DFT results

compound; system; method; remark; result
Si DB with Si_2O backbonding near the interface of HfO2/SiO2/Si(001); 0.5 Å into the Si from interface 4, the lower (001) face of Si against SiO2, total charge 0, reaction: Si-H + H2O → Si-OH + H2; HSE06; "one path at one site in one model; the molecule starts bonded to another atom; not checked against measurements"; energy of the initial state relative to the neutral passivated site alone and H2O in the gas -1.16 eV
Si dangling bond backed by three C near the nitrided SiO2/4H-SiC interface on the polar faces; 0.7 Å into the 4H-SiC from interface 1, the Si face, (0001), of 4H-SiC against nitrided SiO2, total charge 0, reaction: Si-H + H2O → Si-OH + H2; r2SCAN+rVV10; "one path at one site in one model; not checked against measurements"; "energy of the initial state relative to the neutral passivated site alone and H2O in the gas 0.00 eV; energy of the transition state relative to the neutral passivated site alone and H2O in the gas 1.38 eV; energy of the final state relative to the neutral passivated site alone and H2O in the gas -1.24 eV"
an As dangling bond (backed by one Al, one Ga and one In) near the interface of Al2O3 on As-terminated In0.5Ga0.5As(001); 1.0 Å into the In0.5Ga0.5As from interface 2, the lower As-terminated (001) face of In0.5Ga0.5As against Al2O3, total charge 0, reaction: As-H + H2O → As-OH + H2; r2SCAN+rVV10; "one path at one site in one model; an end point may not be fully relaxed; the path dips below its start; not checked against measurements"; energy of the initial state relative to the neutral passivated site alone and H2O in the gas -0.40 eV
a Si dangling bond (backed by two N and one O) near the interface of Si2N2O on Si(001); 3.4 Å into the amorphous Si2N2O from interface 2, total charge 0, reaction: Si-H + H2O → Si-OH + H2; r²SCAN; "one path at one site in one model; not checked against measurements"; "energy of the initial state relative to the neutral passivated site alone and H2O in the gas 0.31 eV; energy of the transition state relative to the neutral passivated site alone and H2O in the gas 2.09 eV; energy of the final state relative to the neutral passivated site alone and H2O in the gas -0.22 eV"